Calculated properties

rev-vdW-DF2 gives Co(CO)₄ on Al/Co-terminated CoAl(110) with 3.3 preadsorbed C₂H₅ per nm² (0.91 nm² cell) (remark: it may split as it lands) a net Bader charge of the adsorbate of -1.21 e, an adsorption-induced work function change of 1.09 eV and a top harmonic vibrational frequency of the adsorbed species of 1981 1/cm. DLPNO-CCSD(T)/CBS//B3LYP-D4 plus ωB97M-V/SMD solvation with no outer waters and a literature proton hydration energy predicts that the acid dissociation [Ag(C₂H₄NO₂)(H₂O)₃] ⇌ [Ag(C₂H₄NO₂)(OH)]⁻ + H⁺ + 2 H₂O in water (ligand, in any protonation state: glycinate) (remark: the same calculation in ωB97M-V/SMD missed its lab check; the method's mean absolute error on like measurements is 4.4 log units) has an acid dissociation exponent at 25 °C of 8.5. PBEsol gives the band of the antisymmetric N-H stretch of NH2 bonded to two Mo (one mode per cell) at the reacting site before the step NH2* → NH* + H* (earlier: NH2 is adsorbed alone) on bare Mo(110) (1.1 nm² cell) a d_avg of the bonds involved in the stretching mode of 1.027 Å. PBEsol on rescaled r²SCAN geometries gives an additional O atom in a-Cu₅₀Ta₅₀ (mean over cells, without zero-point energy) (remark: not checked against measurements; the glass itself settled at a site, which makes this unsure; a most stable site has a host atom moved to another place, and a lower one may have been missed; for H in metallic glasses such barriers are mostly above the measured ones; a learned potential made the glass) an Ea for diffusion of 1.85 eV. HSE06 gives Lu on W's site in free-standing monolayer 2H-WSe2 (remark: the spin is unsure; such sites, shapes and spins missed their lab check) a net spin magnetic moment (q = +1) of 2 Bohr magnetons, a net spin magnetic moment (q = 0) of 3 Bohr magnetons and a net spin magnetic moment (q = -1) of 2 Bohr magnetons. optB86b-vdW on r²SCAN geometries predicts that Hf impurity in Re (rhenium) (No. 194) (remark: the same calculation in r2SCAN missed its lab check on differences between solutes) has an activation energy for vacancy-mediated diffusion at equilibrium, referenced to the most stable site of 4.54 eV. r²SCAN predicts that Al substitution for Si at the Si-terminated NiSi₂(111) ∥ Ti-terminated TiN(111) CSL interface (one solute atom per 0.88 nm², matched at 7:12 surface cells, rotated by 10.9°, TiN strained by -2.8% and -2.8%) (remark: this method missed its lab check; an idealized interface, with no sites tried inside the TiN; the conductor would break within itself first) has a Δ(2γ_int) per solute atom in the Rice-Wang model, solute on the NiSi₂ fracture surface (negative = embrittling) of 0.10 eV and a change in Griffith work of interfacial separation due to the solute, per unit area, solute on the NiSi₂ free surface after cleavage of 0.02 J/m^2. r²SCAN+rVV10 gives the band of the O-H stretch of weakly hydrogen-bonded OH bonded to Si (one mode per cell) at the reacting site after the step O-SiMe3* + GaMe3 → O-GaMe2* + SiMe4 (earlier: SiMe3(NMe2) binds at O-H and loses NMe2 as HNMe2) on α-cristobalite SiO2(101) with 4.9 single silanols per nm² (1.6 nm² cell) (remark: not checked against measurements; the product may have lower forms) an IR intensity per cell with the field normal to the surface of 12 km/mol. rev-vdW-DF2 gives subsurface oxygen occupying an interstitial position in Si-terminated Mo₃Si(110) (the most weakly bound atom of an adsorbed layer of 10.3 O atoms/nm² (7 per cell), with the others left on the surface, most stable site up to 2.15 Å deep) (remark: this method missed its lab check on pure metals; metastable, as a structure with another adatom moved lies over 1 eV lower) an energy with respect to surface-adsorbed O of 2.01 eV. transition-state theory on RPBE-D3(0) on r²SCAN+rVV10 geometries gives one Cl atom on free-standing graphene with a single C vacancy whose 3 rim atoms are replaced by N (remark: not checked against measurements; bonds of the sheet break open; the atom probably desorbs more easily than it passes; rough, by a factor of ten or more; no tunnelling) a log10 of the rate constant in s⁻¹ for crossing the barrier through the sheet from the landing site at 25 °C of -81.4 and a log10 of the rate constant in s⁻¹ for crossing the barrier through the sheet from the landing site at 400 °C of -29.4. transition-state theory with Eckart tunneling on ωB97M-V//ωB97X-D3(BJ) gives the gas-phase ligand metathesis Rh(hfac)(CO)₂ + Al(CH₃)₂Cl → RhCl(CO)₂ + Al(hfac)(CH₃)₂ (hfac: hexafluoroacetylacetonate) (remark: not checked against measurements; overstated, as the saddle lies below the reactants) a common logarithm of the high-pressure limiting rate coefficient in cm³ molecule⁻¹ s⁻¹ at 100 °C of -10.0, a common logarithm of the high-pressure limiting rate coefficient in cm³ molecule⁻¹ s⁻¹ at 200 °C of -10.9, a common logarithm of the high-pressure limiting rate coefficient in cm³ molecule⁻¹ s⁻¹ at 300 °C of -11.7 and a common logarithm of the high-pressure limiting rate coefficient in cm³ molecule⁻¹ s⁻¹ at 400 °C of -12.3. PBEsol gives the band of the C-H stretch of CH bonded to two C and Si (one mode per cell) at the reacting site after the step Si-H* + CoCp2 → Si-C5H5* + CoH(C5H5) on dimerized Si(100) slab (2×1 reconstruction, one terminal H per dimer atom) (1.2 nm² cell) (remark: the product may have lower forms) a d_avg of the bonds involved in the stretching mode of 1.106 Å. r²SCAN ΔSCF on HSE06 geometries predicts that a Ge atom (bonded to 4 O at 1.72 to 1.74 Å; 3.7 Å from the defect's centre; 3.1 Å into the amorphous GeO2 from the interface) at interstitial H (charge -1; 3.9 Å into the amorphous GeO2 from the interface) in a stack of GeO₂/Ge(001) stack (remark: atoms' shifts narrowly missed their lab check; one small model of the interface; a bond of the stack has broken; includes this model's interface dipole) has a Ge 2p binding energy shift with respect to the average in the interior of defect-free germanium of 1.85 eV. r²SCAN predicts that diffusion of the pair of substitutional S and a vacancy on Si sites along the coincidence interface of Si-terminated NiSi2(111) with O-terminated α-quartz SiO2(0001) (matched at 7:4 surface cells, rotated by 19.1°, SiO2 strained by 2.4% and 2.4%) (remark: this method missed its lab check; an idealized interface; metastable, as the host can rebuild around the defect; a lower path may exist) has a migration energy barrier in the [1̄01] direction of 3.09 eV, a migration energy barrier in the [12̄1] direction of 3.09 eV, a lowest-direction migration energy relative to bulk of 1.53 eV and a migration barrier in the easiest direction minus the bulk's, plus the segregation energy of 0.29 eV. harmonic transition-state theory on RPBE//rev-vdW-DF2 predicts that the reaction (CH3)2NNH2* → N(CH3)2* + NH2* on Ir(111) precovered with 1.9 hfac per nm² (1.61 nm² cell, hfac: hexafluoroacetylacetonate) (remark: may be too fast, as any rise to the separated fragments isn't counted) has a log10(k1/s⁻¹), forward step, T = 200 °C of 13.0, a log10(k1/s⁻¹), forward step, T = 300 °C of 13.1 and a log10(k1/s⁻¹), forward step, T = 400 °C of 13.1. HSE06 predicts that the Ga_Zn–V_Zn complex in wurtzite zinc(II) oxide (No. 186) (in its lowest form at each charge) (remark: not checked against measurements) has a change in defect formation energy at -1.5% volumetric strain under hydrostatic deformation, charge state +1, Fermi level at the VBM of 58 meV, a change in defect formation energy at +1.5% volumetric strain under hydrostatic deformation, charge state +1, Fermi level at the VBM of -75 meV, a ΔE_form (-2% biaxial strain, (001) plane, q = +1, EF at VBM) of 35 meV, a ΔE_form (+2% biaxial strain, (001) plane, q = +1, EF at VBM) of -121 meV, a formation energy at -1% strain under [100] uniaxial stress relative to the unstrained crystal, charge state +1, energetically most favourable orientation, Fermi level at the valence band maximum of 22 meV and a formation energy at +1% strain under [100] uniaxial stress relative to the unstrained crystal, charge state +1, energetically most favourable orientation, Fermi level at the valence band maximum of -4 meV.